First-principles data

Hf5Te4 in I4/m | HSEsol | density of states N(E) averaged over approximately EF ± 0.2 eV: 0.492 states/eV per atom
CaIn4Ir in Pmma | GGA-PBEsol | volume per atom: 22.7 Å³/atom
Be2Se5Zn3 in R3m, (11-20) facet, film thickness 5.8 Å | r²SCAN | ionization energy: 6.11 eV
CCdN2 in R-3m, Fe_{Cd} defect, substitution level 1/13 | r²SCAN | cell spin magnetic moment: 4 μ_B | maximum local spin moment: 3.567 μ_B
Ba2SH2 in P-3m1 | r²SCAN | bulk elastic modulus: 36 GPa
NaZnSO4F in C2/c, N substituting for O (site 2 of 2), 1 in 16 | r²SCAN0 | calculated occupied-unoccupied gap: 4.077 eV | cell spin magnetic moment: 1 μ_B | maximum local spin moment: 0.563 μ_B
Ag6InSb in P-6m2, Mg_{Ag} defect (site 1 of 2), substitution level 1/18 | GGA-PBEsol (remark: doubtful) | ΔE_sub: -0.47 eV
Ga7P3AsSb3 in Cm, neutral Ga vacancy (site 7 of 7), 42-atom cell | r²SCAN | calculated occupied-unoccupied gap: 0.000 eV
AlPt4Sc2Si in Amm2, (010) facet, film thickness 8.8 Å | GGA-PBEsol | density of states N(E) averaged over approximately EF ± 0.2 eV: 0.437 states/eV per atom
Ag6AuZn2, (110) film, around 11 Å in thickness, indices relative to the ordered structure's axes, outermost Ag exchanged for Cu | GGA-PBEsol (remark: doubtful: the cells may differ in a second way, such as a distortion that only some of them made, so their differences needn't come from the stated change) | work function φ: 4.65 eV
CoFe3Mn3 in R3m | PET-OMat-S (machine-learned potential) (remark: not the ground state) | wavenumber of the lowest-lying optical phonon at the Brillouin zone centre (negative if imaginary): 65.72 cm⁻¹
AtBa2N2 in P-1, La_{Ba} defect, substitution level 1/12 | GGA-PBEsol | cell length a: 4.379 Å | lattice parameter b: 7.241 Å | c lattice constant: 8.707 Å | average bond length at the dopant site (5 nearest neighbors): 2.562 Å | change in average atomic volume: -1.871 %
alpha-AlH4Na, (101) facet, film thickness 13.5 Å | HISS | electron affinity χ: 0.81 eV
CrNi3Pt in C2/m, (100) facet, film thickness 12.7 Å | MACE-MPA-0 (machine-learned potential) | surface formation energy: 2.32 J/m2
AsSc3Se2 in C2/m | r²SCAN | bulk elastic modulus: 87 GPa
HfTeSe4 in C2/m | optB88-vdW | calculated bandgap: 0.57 eV
Al4NiRh3 in P4/mmm | GGA-PBEsol | density of states N(E) averaged over approximately EF ± 0.4 eV: 0.364 states/eV per atom
Au3Ca2Sr in P4/mmm | DFT-LDA | density of states N(E) averaged over approximately EF ± 0.2 eV: 0.677 states/eV per atom
AlCuSTe in I212121, Ge_{Al} defect, substitution level 1/8 | N12 (remark: doubtful: it includes the strain energy of another functional's geometry) | ΔE_sub: 1.66 eV
Al2MnO8W in Cmmm, Va_{O}^0 defect (next to 1 Al, 1 Mn and 1 W), 48-atom simulation cell, with respect to the elemental phases | GGA-PBEsol | E_form: 3.12 eV
Si5Sr3 in P31m, Va_{Si}^0 defect (3-fold site), calculated in a cell of 48 atoms | r²SCAN | mean outward relaxation of the nearest neighbours around the defect: 0.063 Å | maximum change in position of a host atom: 0.123 Å
RuFeIr3, (001) film, about 10 Å thick (on the ordered crystal's own axes) | r²SCAN (remark: doubtful) | density of states N(E) averaged over approximately EF ± 0.2 eV: 0.930 states/eV per atom | spin polarization near the Fermi level: -5.19 % | maximum local spin moment: 3.040 μ_B
PScZr2 in Cmcm | GGA-PBEsol | density of states N(E) averaged over approximately EF ± 0.2 eV: 0.936 states/eV per atom | GH: 47.94 GPa | Hill-averaged Young's modulus: 125.2 GPa | ν (Hill average): 0.306 | polycrystalline longitudinal sound velocity: 5.564 km s⁻¹ | polycrystalline transverse sound velocity: 2.940 km s⁻¹
IrPt8 in I4/mmm, (100) facet, film thickness 8.3 Å | vdW-DF-cx (remark: doubtful: it includes the strain energy of another functional's geometry) | surface formation energy: 2.53 J/m2